Computed values

* unsupported (110) nanosheet comprising 10 cationic layers of m-HfO2 (P21/c), bare surfaces: r2SCAN+rVV10 (remark: this method missed its lab check) interlayer relaxation between cation layers 1 and 2 relative to the bulk (numbered from the surface, averaged over both faces) -16.3 %, interlayer relaxation between cation layers 2 and 3 relative to the bulk (numbered from the surface, averaged over both faces) 7.0 %, interlayer relaxation between cation layers 3 and 4 relative to the bulk (numbered from the surface, averaged over both faces) -4.5 %, interlayer relaxation between cation layers 4 and 5 relative to the bulk (numbered from the surface, averaged over both faces) 1.7 %, interlayer relaxation between cation layers 5 and 6 relative to the bulk (numbered from the surface, averaged over both faces) -1.8 %
* a free-standing (011) film of 8 cation layers cut from monoclinic (P21/c) ZrO2, with 1 × (O replaced by NH) on each face per 38 Å² cell: r2SCAN+rVV10 (remark: not checked against measurements) interlayer relaxation between cation layers 1 and 2 relative to the bulk (numbered from the surface, averaged over both faces) -14.7 %, interlayer relaxation between cation layers 2 and 3 relative to the bulk (numbered from the surface, averaged over both faces) 4.6 %, interlayer relaxation between cation layers 3 and 4 relative to the bulk (numbered from the surface, averaged over both faces) -2.7 %, interlayer relaxation between cation layers 4 and 5 relative to the bulk (numbered from the surface, averaged over both faces) 1.3 %
* Pca2_1 Hf0.5Zr0.5O2 (001) slab in vacuum (4 cation layers), clean slab, polar axis along c, alternating Hf/Zr layers, in-plane lattice constants optimized, areas and face polarity labels taken from the as-cut slab: r2SCAN+rVV10 (remark: this method missed its lab check; the film left that phase as it relaxed, and what it became depends on the search) cation interlayer relaxation Δd_1,2 vs. bulk (counted from the P+ surface) -4.1 %, cation interlayer relaxation Δd_2,3 vs. bulk (counted from the P+ surface) 13.7 %, cation interlayer relaxation Δd_3,4 vs. bulk (counted from the P+ surface) -4.1 %